DFT results

DFT (r2SCAN) run on amorphous gallium zinc oxide with an atomic Ga:Zn ratio of 2:1, Ga atom (bonded to 4 O; 3.19 Å from the defect) at an O vacancy (charge +2; the missing O was bonded to 3 Ga; nearest metals Ga at 1.9 Å, Ga at 1.9 Å, Ga at 2.1 Å, Ga at 3.2 Å and Zn at 3.5 Å) (remark: not checked against measurements; a learned potential made the glass; includes a lasting rearrangement of the glass; without the cell's charged background, about 0.2 eV higher per unit of positive charge; with the core hole its sign may differ) finished: ΔE_B(Ga 1s, initial state) with respect to the pristine-film Ga average = 0.45 eV, initial-state chemical shift of the Ga 1s XPS binding energy from the same atom's defect-free value = 0.32 eV